At the HSE06 at r2SCAN's lattice level, a substitutional oxygen atom next to a substitutional oxygen atom in diamond (carbon) (charge -2, C2h symmetry, atom: the other of the defect's two O, with 2 C as neighbours) shows a largest wavenumber from the one-atom partial Hessian (rest of the lattice frozen) of 1011 1/cm. According to DFT-r2SCAN, substitutional magnesium on the zinc site next to a lithium interstitial in wurtzite zinc(II) oxide (charge +1, Cs symmetry, atom: the defect's Li, with 3 O and 6 Zn as neighbours) has a largest wavenumber from the one-atom partial Hessian (rest of the lattice frozen) of 512 1/cm, an Einstein wavenumber along the intermediate principal axis (all other atoms fixed) of 505 1/cm and a ν̃_E (softest axis, all other atoms fixed) of 422 1/cm. At the DFT-r2SCAN level, substitutional silicon on the lanthanum site next to a hydrogen interstitial in A-lanthanum(III) oxide (charge 0, Cs symmetry, atom: the defect's Si, with 4 O as neighbours) shows a largest wavenumber from the one-atom partial Hessian (rest of the lattice frozen) of 656 1/cm, an Einstein wavenumber along the intermediate principal axis (all other atoms fixed) of 653 1/cm and a ν̃_E (softest axis, all other atoms fixed) of 571 1/cm. According to DFT-r2SCAN, substitutional tungsten on the hafnium site next to a hydrogen interstitial in HZO (HfZrO4) [Pc] (polar orthorhombic phase, Hf and Zr in alternate (001) planes, charge -2, C1 symmetry, atom: the defect's H, with 1 W, 2 O, 1 Zr and 1 Hf as neighbours) has a largest wavenumber from the one-atom partial Hessian (rest of the lattice frozen) of 1971 1/cm, an Einstein wavenumber along the intermediate principal axis (all other atoms fixed) of 1314 1/cm and a ν̃_E (softest axis, all other atoms fixed) of 756 1/cm. According to DFT-r2SCAN, substitutional phosphorus on the nitrogen site next to the nitrogen self-interstitial in wurtzite gallium(III) nitride (charge -1, C1 symmetry, atom: the defect's N, with 1 P and 3 Ga as neighbours) has a largest wavenumber from the one-atom partial Hessian (rest of the lattice frozen) of 850 1/cm, an Einstein wavenumber along the intermediate principal axis (all other atoms fixed) of 653 1/cm and a ν̃_E (softest axis, all other atoms fixed) of 414 1/cm. According to DFT-r2SCAN, substitutional aluminum on the zinc site next to a zinc vacancy in zinc-blende ZnSe (charge -1, Cs symmetry, atom: the defect's Al, with 4 Se as neighbours) has a largest wavenumber from the one-atom partial Hessian (rest of the lattice frozen) of 350 1/cm, an Einstein wavenumber along the intermediate principal axis (all other atoms fixed) of 308 1/cm and a ν̃_E (softest axis, all other atoms fixed) of 307 1/cm. According to DFT-r2SCAN, substitutional silicon on the arsenic site next to substitutional tellurium on the arsenic site in ZB gallium(III) arsenide (charge 0, Cs symmetry, atom: the defect's Si, with 4 Ga as neighbours) has a largest wavenumber from the one-atom partial Hessian (rest of the lattice frozen) of 367 1/cm, an Einstein wavenumber along the intermediate principal axis (all other atoms fixed) of 360 1/cm and a ν̃_E (softest axis, all other atoms fixed) of 348 1/cm. At the HSE06 at r2SCAN's lattice level, substitutional gallium on the aluminum site next to substitutional nitrogen on the oxygen site in alpha-aluminium oxide [R-3c] (charge +2, C1 symmetry, atom: the defect's N, with 1 O and 3 Al as neighbours) shows a largest wavenumber from the one-atom partial Hessian (rest of the lattice frozen) of 732 1/cm. At the HSE06 at r2SCAN's lattice level, substitutional calcium on the lanthanum site next to substitutional silicon on the aluminum site in rhombohedral perovskite lanthanum aluminum oxide (charge 0, C1 symmetry, atom: the defect's Si, with 6 O as neighbours) shows a largest wavenumber from the one-atom partial Hessian (rest of the lattice frozen) of 495 1/cm. At the DFT-r2SCAN level, interstitial H next to interstitial H in zinc-blende InP [F-43m] (charge 0, D2d symmetry, atom: the other of the defect's two H, with 1 H as neighbours) shows a largest wavenumber from the one-atom partial Hessian (rest of the lattice frozen) of 2969 1/cm, an Einstein wavenumber along the intermediate principal axis (all other atoms fixed) of 655 1/cm and a ν̃_E (softest axis, all other atoms fixed) of 269 1/cm. According to DFT-r2SCAN, an arsenic antisite on the boron site next to a hydrogen interstitial in cubic boron arsenide (charge +1, C3v symmetry, atom: the defect's H, with 1 As as neighbours) (remark: the cell may be too small) has a largest wavenumber from the one-atom partial Hessian (rest of the lattice frozen) of 2052 1/cm, an Einstein wavenumber along the intermediate principal axis (all other atoms fixed) of 1105 1/cm and a ν̃_E (softest axis, all other atoms fixed) of 1104 1/cm. According to DFT-r2SCAN, Al on In's site in bixbyite In2O3 [Ia-3] (charge 0, S6 symmetry, atom: the defect's Al, with 6 O as neighbours) has a largest wavenumber from the one-atom partial Hessian (rest of the lattice frozen) of 370 1/cm, an Einstein wavenumber along the intermediate principal axis (all other atoms fixed) of 367 1/cm and a ν̃_E (softest axis, all other atoms fixed) of 321 1/cm.